m-ZrO₂ (space group P21/c) with substitutional Ta at 3.12% of cation sites and N at 1.56% of anion sites, σ = 0, single SQS configuration, Zr₃₁TaO₆₃N by r2SCAN+rVV10 => mean Bader charge of Ta 2.95 e, mean Bader charge of Zr 2.68 e, mean Bader charge of O -1.34 e, mean Bader charge of N -1.65 e
tetragonal ZrO₂:Mg,Ta (P42/nmc, 3.12% Mg and 6.25% Ta relative to all cations), σ = 0, single SQS configuration, Zr₂₉Ta₂MgO₆₄ by r2SCAN+rVV10 => mean Bader charge of Ta 3.01 e, mean Bader charge of Zr 2.70 e, mean Bader charge of Mg 1.77 e, mean Bader charge of O -1.34 e